Calculated properties

Within r2SCAN+rVV10, ScRhSi in Pnma is found to have a calculated band gap of 0.00 eV.

Within r²SCAN, the (001) surface of ZrTa2N in P4/nmm is found to have a work function of 2.89 eV.

trigonal Mn3Ta in #156 was studied in r²SCAN, where its largest atomic moment equals 3.74 μB, its magnetisation equals 0.00 T and its size of the spin polarisation at Fermi level equals 0.00 %.

the tetragonal ordered Mg0.5Cd0.5Te(112) surface in #115 was studied in r²SCAN (remark: on (112), C next to Cd, H to Cd and Te), where its barrier to splitting adsorbed CH4 in r2SCAN equals 2.45 eV, its barrier to splitting gaseous CH4 in r2SCAN equals 2.305 eV and its transition-state energy for splitting CH4 in r2SCAN equals 2.31 eV.

Within r²SCAN, monoclinic Pt2GeBi3 in #6 is found to have a shear modulus of 34 GPa and a Young's modulus of 91 GPa.

Within r²SCAN, triclinic Al16MnBa7O32 in #1 (remark: the magnetic order is undecided) is found to have a magnetic moment of 0.09 μB per atom.

the orthorhombic Al3Th2Si4(001) surface in #64 was studied in r²SCAN, where its surface energy equals 1.04 J/m².

Within r²SCAN, neutral V_O in orthorhombic BeZnO2 in #33 is found to have a change of the net moment by a vacancy of 0.00 μB.

MgSb4Te7 in P-3m1 was studied in HSE06+D3, where its magnetic moment equals 0.00 μB per atom.

the orthorhombic MnPaSi2(010) surface in #63 was studied in r2SCAN+rVV10, where its surface energy equals 1.48 J/m².

Within r2SCAN+rVV10, NaCu4Cd8 in I4/mmm is found to have a magnetic moment of 0.00 μB per atom.

the orthorhombic LaCa2Ge4(017) surface in #71 was studied in r²SCAN, where its surface energy equals 0.69 J/m².

Within r²SCAN, the tetragonal Sn2PtRhSr(103) surface in #129 is found to have a work function of 3.99 eV.

CuBe2GaSe4 in I-42m was studied in HSE, where its calculated least direct gap equals 2.87 eV and its calculated band gap with spin-orbit coupling equals 2.67 eV.

Within DD-RSH-CAM with spin-orbit coupling, monoclinic Cd2HgO3 in #12 is found to have a calculated band gap of 2.07 eV.

GdIr2 in Fd-3m was studied in r²SCAN, where its magnetic moment equals 2.35 μB per atom. Measurements on GdIr2 (Fd-3m) find a saturation moment per atom of 2.28 μB (cubic Laves).